First-principles data

With GGA-PBEsol, we obtain for Cu1 Pd1 Zn2 (Fm$\bar{3}$m, no. 225) an electronic DOS in a window of about ±0.2 eV centered on the Fermi energy of 0.304 states/eV per atom, an average Fermi velocity of 11.25 10⁵ m/s, a directionally averaged bare plasma frequency of 8.948 eV and a directionally averaged resistivity–mean free path product of 7.093 10⁻¹⁶ Ω m².
Calculations on Ag1 Mg1 Zr1 (P4/nmm, no. 129) with AM05 yield an electronic DOS in a window of about ±0.2 eV centered on the Fermi energy of 0.381 states/eV per atom.
With r²SCAN+D3(BJ), we obtain for Ga3BN2P2 (P3m1) (on the lattice of Al3BN2P2) an electronic DOS in a window of about ±0.2 eV centered on the Fermi energy of 0.044 states/eV per atom.
Calculations on omega-phase Ti (uniaxial [0001] strain of -1.5%) with DFT-LDA yield an electronic DOS in a window of about ±0.2 eV centered on the Fermi energy of 1.037 states/eV per atom, an average Fermi velocity of 2.144 10⁵ m/s, a strain energy E$_s$ of 2.820 meV atom⁻¹ and a uniaxial stress σ (positive in tension) of -3.671 GPa.
Calculations on epsilon-Ti$_2$N (P4$_2$/mnm, no. 136) (-3% equibiaxial strain in (110), other strain components zero) with GGA-PBEsol yield an electronic DOS in a window of about ±0.2 eV centered on the Fermi energy of 0.452 states/eV per atom, a strain energy E$_s$ of 41.30 meV atom⁻¹ and a half-trace of the in-plane stress tensor (compression negative) of -19.72 GPa.
Calculations on ScHfCo4 (F-43m) with r²SCAN+rVV10 yield an electronic DOS in a window of about ±0.2 eV centered on the Fermi energy of 1.044 states/eV per atom.
With AM05, we obtain for C2 Ge1 Sn1 Ta2 (I$\bar{4}$m2, no. 119) an electronic DOS in a window of about ±0.2 eV centered on the Fermi energy of 0.823 states/eV per atom.
Calculations on B2 Ir1 Ni1 Sr1 (I$\bar{4}$m2, no. 119) with vdW-DF yield an electronic DOS in a window of about ±0.2 eV centered on the Fermi energy of 0.392 states/eV per atom.
Calculations on Ge1 Mo1 Pt1 (P2$_1$/m, no. 11) with r²SCAN yield an electronic DOS in a window of about ±0.2 eV centered on the Fermi energy of 0.613 states/eV per atom, a Voigt–Reuss–Hill shear modulus of 53.57 GPa, a VRH-averaged elastic modulus E of 147.8 GPa, a ν$_{VRH}$ of 0.380, a polycrystalline P-wave velocity of 4.601 km s⁻¹ and a v$_t$ (polycrystal) of 2.027 km s⁻¹.
Calculations on Ge1 Li1 Rh2 (Fm$\bar{3}$m, no. 225) (in the unit cell of LiCu$_2$Ge) with GGA-PBEsol yield an electronic DOS in a window of about ±0.2 eV centered on the Fermi energy of 0.248 states/eV per atom, an average Fermi velocity of 8.626 10⁵ m/s, a directionally averaged bare plasma frequency of 6.300 eV and a directionally averaged resistivity–mean free path product of 10.86 10⁻¹⁶ Ω m².
Calculations on T′-La$_2$CuO$_4$ (I4/mmm, no. 139) (+1% biaxial strain parallel to (110)) with GGA-PBEsol yield an electronic DOS in a window of about ±0.2 eV centered on the Fermi energy of 0.126 states/eV per atom, a strain energy E$_s$ of 2.444 meV atom⁻¹ and a half-trace of the in-plane stress tensor (compression negative) of 2.760 GPa.
With r²SCAN+rVV10, we obtain for Cu6 Ge1 Pd1 (P$\bar{6}$m2, no. 187) an electronic DOS in a window of about ±0.2 eV centered on the Fermi energy of 0.275 states/eV per atom.
Calculations on S1 Te1 Y2 (R$\bar{3}$m, no. 166) with GGA-PBEsol yield an electronic DOS in a window of about ±0.2 eV centered on the Fermi energy of 0.363 states/eV per atom, an average Fermi velocity of 3.864 10⁵ m/s, a Voigt–Reuss–Hill shear modulus of 39.71 GPa, a VRH-averaged elastic modulus E of 102.5 GPa, an elastic tensor component C$_{11}$ of 129.9 GPa and an elastic tensor component C$_{12}$ of 51.87 GPa.
Calculations on ScTi2B6 (P6/mmm) with r²SCAN yield an electronic DOS in a window of about ±0.2 eV centered on the Fermi energy of 0.181 states/eV per atom.
With r²SCAN+rVV10, we obtain for Al2 Fe7 (P$\bar{3}$m1, no. 164) an electronic DOS in a window of about ±0.2 eV centered on the Fermi energy of 0.493 states/eV per atom, a spin polarization near the Fermi level of -39.51 % and a highest spin magnetic moment among all atomic sites of 2.642 μB.
Calculations on γ′-Ni$_3$Al (Pm$\bar{3}$m, no. 221) (+1.2% biaxial strain parallel to (110)) with WC yield an electronic DOS in a window of about ±0.2 eV centered on the Fermi energy of 0.951 states/eV per atom and an average Fermi velocity of 2.303 10⁵ m/s.
With TM, we obtain for Al5 Zn3 (Cmmm, no. 65) an electronic DOS in a window of about ±0.2 eV centered on the Fermi energy of 0.337 states/eV per atom.
Calculations on Mo1 Ru2 Si4 Ti1 (Pm, no. 6) with TPSS yield an electronic DOS in a window of about ±0.2 eV centered on the Fermi energy of 0.635 states/eV per atom.
Calculations on Ge1 Si1 Ti2 Zr2 (P4mm, no. 99) (+2% equibiaxial strain in (001), other strain components zero) with HSE yield an electronic DOS in a window of about ±0.2 eV centered on the Fermi energy of 0.651 states/eV per atom, a strain energy E$_s$ of 12.68 meV atom⁻¹ and a half-trace of the in-plane stress tensor (compression negative) of 5.383 GPa.
With r²SCAN, we obtain for Ni5 Ta1 (Cmmm, no. 65) (-2.25% biaxial strain parallel to (001)) an electronic DOS in a window of about ±0.2 eV centered on the Fermi energy of 0.772 states/eV per atom, a strain energy E$_s$ of 11.85 meV atom⁻¹ and a half-trace of the in-plane stress tensor (compression negative) of -7.500 GPa.
Calculations on VPt3 (Pm-3m) (+1.5% uniaxial strain along [001]) with GGA-PBEsol yield an electronic DOS in a window of about ±0.2 eV centered on the Fermi energy of 1.079 states/eV per atom, a spin polarization near the Fermi level of 74.11 %, a highest spin magnetic moment among all atomic sites of 1.431 μB, a strain energy E$_s$ of 2.570 meV atom⁻¹ and a uniaxial stress σ (positive in tension) of 3.817 GPa. In the lab, unstrained VPt3 (phase not stated) shows an ordered moment of 1 μB (for V, 1.7 K, atomically ordered).
With GGA-PBEsol, we obtain for hexagonal Mn3Ge (P63/mmc) (+2.4% biaxial strain in the (11-20) plane, other dimensions held) an electronic DOS in a window of about ±0.2 eV centered on the Fermi energy of 1.186 states/eV per atom, a spin polarization near the Fermi level of 36.24 %, a highest spin magnetic moment among all atomic sites of 1.600 μB, a strain energy E$_s$ of 17.35 meV atom⁻¹ and a half-trace of the in-plane stress tensor (compression negative) of 10.14 GPa. In the lab, unstrained Mn3Ge (D0_19, P63/mmc) shows an ordered moment of 2.4 μB (for Mn, 77 K, composition Mn3.4Ge).
Calculations on Co1 Fe1 Ge2 Sc1 (I$\bar{4}$m2, no. 119) (-1.5% biaxial strain parallel to (001)) with r²SCAN yield an electronic DOS in a window of about ±0.2 eV centered on the Fermi energy of 0.573 states/eV per atom, a strain energy E$_s$ of 5.535 meV atom⁻¹ and a half-trace of the in-plane stress tensor (compression negative) of -3.914 GPa.
With HSE, we obtain for Au2 In1 Sb1 (Pm, no. 6) ([010] axis strained by +1.5%, remaining dimensions unchanged) (remark: doubtful: it relaxed to a cell whose proportions differ from the given one's by over 8%) an electronic DOS in a window of about ±0.2 eV centered on the Fermi energy of 0.336 states/eV per atom, an average Fermi velocity of 10.05 10⁵ m/s, a strain energy E$_s$ of 1.487 meV atom⁻¹ and a uniaxial stress σ (positive in tension) of 1.427 GPa.
Calculations on V2AlC MAX phase (P63/mmc) (-0.5% biaxial strain in the (10-10) plane) with DFT-LDA yield an electronic DOS in a window of about ±0.2 eV centered on the Fermi energy of 0.559 states/eV per atom.
Calculations on Ge1 Si1 Y2 Zr2 (P4mm, no. 99) with GGA-PBEsol yield an electronic DOS in a window of about ±0.2 eV centered on the Fermi energy of 0.906 states/eV per atom, a Voigt–Reuss–Hill shear modulus of 46.46 GPa, a VRH-averaged elastic modulus E of 118.8 GPa, an elastic tensor component C$_{11}$ of 132.2 GPa, an elastic tensor component C$_{12}$ of 76.28 GPa and an elastic tensor component C$_{13}$ of 50.73 GPa.
With SCAN, we obtain for Ca1 La1 S2 (R$\bar{3}$m, no. 166) (in the unit cell of CaYS$_2$) an electronic DOS in a window of about ±0.2 eV centered on the Fermi energy of 0.340 states/eV per atom and an average Fermi velocity of 6.292 10⁵ m/s.
With GGA-PBEsol, we obtain for ZrAuCd4 (P6/mmm) (on the lattice of ZrAuZn4) an electronic DOS in a window of about ±0.2 eV centered on the Fermi energy of 0.388 states/eV per atom.
Calculations on As1 La1 P1 Ru2 (I4mm, no. 107) with GGA-PBEsol yield an electronic DOS in a window of about ±0.2 eV centered on the Fermi energy of 0.510 states/eV per atom, a Voigt–Reuss–Hill shear modulus of 67.70 GPa, a VRH-averaged elastic modulus E of 169.8 GPa, an elastic tensor component C$_{11}$ of 280.6 GPa, an elastic tensor component C$_{12}$ of 117.8 GPa and an elastic tensor component C$_{13}$ of 85.24 GPa.
With MS2, we obtain for Al3 Co1 Sn2 Y3 (P$\bar{6}$2m, no. 189) an electronic DOS in a window of about ±0.2 eV centered on the Fermi energy of 0.278 states/eV per atom.
With HSE, we obtain for C4 Mo2 Ta1 W1 (P2/m, no. 10) an electronic DOS in a window of about ±0.2 eV centered on the Fermi energy of 0.421 states/eV per atom.
Calculations on Ba1 Cd1 Pt4 (F$\bar{4}$3m, no. 216) (-1% biaxial strain parallel to (001)) with HSE yield an electronic DOS in a window of about ±0.2 eV centered on the Fermi energy of 0.471 states/eV per atom, a strain energy E$_s$ of 2.192 meV atom⁻¹ and a half-trace of the in-plane stress tensor (compression negative) of -1.904 GPa.